Computed values

Task: estimate the r²SCAN+U result for NiRhF₆ (nickel rhodium fluoride) (R3̄).
Answer: cell volume per atom 11.9 A^3/atom

Task: estimate the HSE06 hybrid DFT result for Ba₂BiInO₆ (barium bismuth indium oxide) (Fm3̄m).
Answer: computed bandgap 0.89 eV